First-principles data

Q: What does r²SCAN+D3(BJ) give for InS (space group R3̄m)?
A: The min. optical phonon freq. at Γ (imag. as negative) is 47.90 cm-1.